First-principles data

GaAlBAs3 (C2221) by DFT-r2SCAN → average volume per atom 19 Å^3/atom
BiCs2I6In (R-3, rhombohedral) by DFT-r2SCAN (remark: doubtful) → mean electronic dielectric constant ε_∞ 6.749, orientationally averaged refractive index in the long-wavelength limit 2.598
CuGeP2 (I-42d) by vdW-DF3-opt2 → density of electronic states g(E) within roughly 0.2 eV on either side of the Fermi level 0.494 states/eV per atom
Hf2S3Se3Ti (P3m1, trigonal) by rVV10 → average volume per atom 23 Å^3/atom
BaLaCuO4 (I4mm) by PBEsol+DMFT → calculated energy band gap 0.0 eV
AgBa2Br6K (R3, rhombohedral) by DFT-r2SCAN → density ρ 3.900 g/cm³, ⟨d_NN⟩ 3.011 angstrom, lattice parameter a 7.966 angstrom, c 20.94 angstrom, average K-site bond length (6 nearest neighbors) 3.237 angstrom
GePb7Sn2 (R3m, rhombohedral) by DFT-HSE06 (remark: doubtful: it includes the strain energy of another functional's geometry) → formation enthalpy 0.2 eV atom⁻¹
Br3ClHgRb2 (Cm, monoclinic) by DFT-r2SCAN → formation enthalpy -1.5 eV atom⁻¹
ScGa2AlN4 (Amm2) by WC → average volume per atom 12 Å^3/atom
CrF6Rb (R-3, rhombohedral) by LDA+U → maximum local spin moment 1.063 Bohr magnetons
Ni5PtCu4Ga2 (C2/m) by BEEF-vdW → average volume per atom 12 Å^3/atom
Ta2MoSi (P42/mmc) by DFT-PBEsol → bulk elastic modulus 231 GPa
AgKNbO4Rb (I-4, tetragonal) by DFT-PBEsol → electron effective mass 0.65 mₑ
MgS3TeZn3 (P3m1, trigonal) by DFT-r2SCAN → hole eff. mass (directional harmonic avg.) 0.431 mₑ
CoLa (R-3m, rhombohedral) by DFT-r2SCAN → formation enthalpy 0.0 eV atom⁻¹
Cu3In2Ti (P4/mmm, tetragonal) by DFT-HSE06 (remark: doubtful: it includes the strain energy of another functional's geometry) → formation enthalpy 0.0 eV atom⁻¹
MoNTa (P4/nmm, tetragonal) by PET-OMAD-S (machine-learned potential) (remark: without LO-TO splitting) → top zone-centre optical mode 616 1/cm
MgPbSnTe4Zn (P2/m, monoclinic), on the lattice of MgPbCdSnTe4 by DFT-PBEsol → calculated energy band gap 0.0 eV
GeSi2 (P-3m1), at 1 GPa by DFT-PBEsol → calculated minimum vertical band gap 1.185 eV
CLiNiRh2 (P4/mmm, tetragonal) by rev-vdW-DF2 → average volume per atom 12 Å^3/atom
Cl5Fr2NbSe (I4mm, tetragonal) by DFT-r2SCAN → ε_s 6
As2Fr4Zn (R-3m, rhombohedral) by DFT-r2SCAN → hole eff. mass (directional harmonic avg.) 1.031 mₑ, highest zone-center phonon frequency of the computed cell 320.8 1/cm
H2S3SeY2 (Pm, monoclinic), +1.5% uniaxial strain along [010], other dimensions held by r2SCAN+D3(BJ) (remark: without LO-TO splitting) → top zone-centre optical mode 2647 1/cm
SnO (stannous oxide) (Pmn2_1, orthorhombic), +3.6% shear strain between [100] and [001] by DFT (LDA) → lowest Γ-point phonon frequency excluding acoustic modes (imaginary reported as negative) 99.76 1/cm